Within HSE06 hybrid DFT, trigonal ordered Al₀.₅In₀.₅GaO₃ in P3̄m1 (+1% biaxial strain in the (0001) plane) is found to have a theoretical smallest valence-to-conduction band gap at the same k-point of 3.852 eV. orthorhombic CuCoPtNi in Pmmm (+0.75% biaxial strain in the (100) plane) was studied in DFT (PBE), where its D(EF) equals 1.271 states/eV per atom, its average electron speed at the Fermi level equals 2.620 10⁵ m/s, its DOS spin polarization near EF equals -63.76 % and its maximum local spin moment equals 1.773 μB. Within SevenNet-l3i5 (machine-learned potential), rhombohedral lithium osmate in R3̄c is found to have a compression modulus of 163 GPa. Within MACE-MPA-0 (machine-learned potential), orthorhombic ordered Cd₀.₂₅Zn₀.₇₅O in Amm2 is found to have a compression modulus of 104 GPa.